First-principles data

With r²SCAN, we obtain for Nb2Pt (I4/mcm, tetragonal) (biaxially strained by +1.6% in the (001) plane, cell otherwise fixed) a mean distance to the nearest neighbour of 2.723 Å, a shortest distance from Nb to its first shell of neighbours of 2.783 Å and a longest distance from Nb to its first shell of neighbours of 2.821 Å.
With r²SCAN, we obtain for Lu3Y2GaN6 (P-6m2, hexagonal) (with the lattice vectors of Sc3Y2GaN6) a mean distance to the nearest neighbour of 2.158 Å and a mean distance from the Lu site to its 5 nearest neighbours of 2.235 Å.
Calculations on NbAsS (Immm, orthorhombic) (ε = +3% along [001], all other strain components zero) with GGA-PBEsol yield a mean distance to the nearest neighbour of 2.523 Å, a shortest distance from S to its first shell of neighbours of 2.569 Å and a longest distance from S to its first shell of neighbours of 2.663 Å.
With GGA-PBEsol, we obtain for ordered YTe0.5Se0.5 (P4mm, tetragonal) (with the lattice vectors of In2TeSe) a mean distance to the nearest neighbour of 2.950 Å and a mean distance from the Y site to its 6 nearest neighbours of 3.035 Å.
With GGA-PBEsol, we obtain for Cu5InF8 (I-4, tetragonal) (remark: doubtful) a mean distance to the nearest neighbour of 1.901 Å, a lattice constant a of 7.510 Å, a lattice constant c of 6.291 Å and a mean distance from the Cu site to its first shell of neighbours of 2.629 Å.
With HSE06+D3, we obtain for TeAsBr (P3m1) (on the lattice of TeAsCl) a mean distance to the nearest neighbour of 2.774 Å and a mean distance from the Br site to its 3 nearest neighbours of 2.856 Å.
Calculations on Sr2NiAl2Ga (P-6m2, hexagonal) (with the lattice vectors of Sr2PdAl2Ga) with r²SCAN yield a mean distance to the nearest neighbour of 2.807 Å and a mean distance from the Ni site to its 3 nearest neighbours of 2.502 Å.
With r²SCAN, we obtain for CuCo2Al3 (P4/mmm) (on the lattice of AgCo2Al3) a mean distance to the nearest neighbour of 2.530 Å and a mean distance from the Cu site to its 12 nearest neighbours of 2.757 Å.
Calculations on AlB4N4P (R3m, rhombohedral) (+1.2% [11-20]/[1-100] shear strain) with r²SCAN yield a mean distance to the nearest neighbour of 1.624 Å, a shortest distance from Al to its first shell of neighbours of 1.777 Å and a longest distance from Al to its first shell of neighbours of 1.890 Å.
Calculations on Ni2AuCd (P4/mmm, tetragonal) (ε = +1% along [100], all other strain components zero) with r²SCAN yield a mean distance to the nearest neighbour of 2.663 Å, a shortest distance from Ni to its first shell of neighbours of 2.663 Å and a longest distance from Ni to its first shell of neighbours of 2.888 Å.
Calculations on AuBO2 (Cc, monoclinic) (with the lattice vectors of AgBO2) with r²SCAN yield a mean distance to the nearest neighbour of 1.540 Å and a mean distance from the Au site to its 2 nearest neighbours of 2.073 Å.
Calculations on tetragonal MoB (+2.25% [110]/[001] shear strain) with r²SCAN yield a mean distance to the nearest neighbour of 2.075 Å, a shortest distance from B to its first shell of neighbours of 1.851 Å and a longest distance from B to its first shell of neighbours of 1.886 Å.